DFT results

* reaction CO* → C* + O* on Rh(111) precovered with 4.0 CHC per nm², simulation cell of 1.01 nm² in the surface plane: r2SCAN+rVV10//rev-vdW-DF2 (remark: not checked against measurements; the surface itself rearranges; the layer rearranges into a lower form than its reference; the slab's lower magnetic state isn't used) reaction energy (each species adsorbed separately) 1.69 eV
* amorphous SiO$_{2}$ with a methylated surface, used as a model of SiOCH, having 2.8 Si-CH$_{3}$ and 1.4 OH per square nanometer, reaction CoCp(CO)2 → Co(C5H5)(CO)* + CO (CoCp(CO)2 = dicarbonyl(cyclopentadienyl)cobalt) at a full inhibitor layer of bis(dimethylamino)dimethylsilane (bound by SiMe2(NMe2)2 + H* → SiC4H12N* + C2H7N; 0.7 per nm²), lateral cell area: 1.45 nm²: HSE06-D3(BJ)//r2SCAN+rVV10 (remark: not checked against measurements; one patch of a glass that a learned potential made; the slab may have a lower form) reaction energy (from the separated reactants to the adsorbed products) 1.45 eV, reaction energy (from the separated reactants to the separated products) 1.59 eV
* clean ruthenium (0001) surface, reaction [C5H6O2]H* + RuCp2 → [C5H6O2]Ru(C5H5)* + CpH (RuCp2 = bis(cyclopentadienyl)ruthenium) at a full inhibitor layer of acetylacetone (enol) (bound by Hacac → C5H7O2* + ½ H2; 2.5 per nm²), less one molecule per cell,, lateral cell area: 1.57 nm²: r2SCAN+rVV10 (remark: not checked against measurements) reaction energy (from the separated reactants to the separated products) -0.05 eV
* H-free a-SiO_xC_y with 9 at.% C (cell composition Si$_{42}$C$_{10}$O$_{64}$), reaction Si-O + NH3 → Si-NH2 + H-O of one molecule with one Si-O bond, for one 1.67 Å Si–O bond chosen for its low-energy transition state, attacked Si coordinated by 4 O, leaving O by 2 Si, Si–O–Si angle 158°: r2SCAN on r2SCAN+rVV10 geometries (remark: the same calculation in r2SCAN+rVV10 missed its lab check on reaction energies; the glass is a bond-switching model) reaction energy (from the free gas and the empty glass, negative if favourable) -0.54 eV
* splitting of surface-bound SiHI into surface-bound SiH and one iodine adatom on the molybdenum/silicon-terminated (110) face of tetragonal MoSi$_{2}$: optB88-vdW//rev-vdW-DF2 (remark: not checked against measurements) reaction energy (each species adsorbed separately) -0.49 eV
* W(110) with 0.9 F per nm² on its terrace, etch step *WF3 + *F → WF4(g) (the W is an adatom, and takes F from the terrace), 1.13 nm² cell: RPBE//r2SCAN+rVV10 (remark: not checked against measurements) reaction energy (to the adsorbed products, before desorption) 0.28 eV
* clean (10-10)-oriented GaN surface, reaction Mg(C5H5)2(g) → MgC5H5* + C5H5* (dissociative adsorption; MgC5H5 goes to the N atom and C5H5 to the Ga atom) at two top atoms that surface each other across a trough (bare Ga and bare N), 1.32 nm² slab cell: r2SCAN+rVV10 (remark: not checked against measurements) reaction energy (from the separated reactants to the product) -2.47 eV
* *SiI$_{2}$(CH$_{3}$)$_{2}$ → *SiI(CH$_{3}$)$_{2}$ + *I over Cu(111): r2SCAN+rVV10//rev-vdW-DF2 (remark: not checked against measurements; an adsorbate has partly split) reaction energy (each species adsorbed separately) -1.66 eV